Crystal  Symmetry  System  Theory  Remark  Result
cubic IrTaSi  #216  -4.5% [111] uniaxial strain  PBEsol  without LO-TO splitting  top zone-centre optical mode 327 cm-1
tetragonal PtCoMg2Sb2  #115  -  r²SCAN-L  -  volume 19.5 Å3/atom
HfNb3CN3  P3m1  on the lattice of HfZr3CN3  PBEsol  -  theoretical energy gap 0.00 eV
tetragonal Ga2BaTe4  #125  fixed BaIn2Te4 cell  r2SCAN  -  theoretical minimum direct band gap 0.974 eV
Nb9FeRu2  C2/m  -  PET-OMat-S (machine-learned potential)  -  isotropic shear modulus μ (Hill approximation) 60.37 GPa; E_VRH 164.0 GPa; Γ-point frequency of the computational cell's topmost phonon branch 255.6 cm-1; ΔH_mix relative to Nb3Ru (P4/mmm) and Nb3Fe (P4/mmm) 0.559 meV/atom; Poisson's ratio (Hill) 0.358; longitudinal sound velocity vl (polycrystalline) 5.514 km/s
NaIn3Sb2Te2  P-4m2  -  SevenNet-0 (machine-learned potential)  -  heat of formation -0.37 eV per atom
Sr2OsGa  R3m  -  r2SCAN  -  ρ(300 K) 23.9 μΩ-cm
HfTi2S6  R-3  -  r²SCAN+D3(BJ)  -  heat of formation -1.68 eV per atom
Ba3SnTe4  Pm-3m  -  LDA  -  optical birefringence (extraordinary minus ordinary) 0.000
half-Heusler PdScSb  #216  (001) biaxial strain, ε = +1%  r2SCAN  -  density 7.022 g/cm3; ⟨dNN⟩ 2.758 Å; minimum distance from Sc to its nearest neighbors 2.758 Å; longest Sc–neighbour distance in the first coordination sphere 2.758 Å; ε⊥ (normal to the (001) plane) -0.995 %
monoclinic Mg2NaKSi4O10F2  #12  -1.5% [100] uniaxial strain  PBEsol  -  theoretical minimum direct band gap 5.285 eV
trigonal TaTi5N6  #164  -  GFN1-xTB (tight binding)  -  volume 8.7 Å3/atom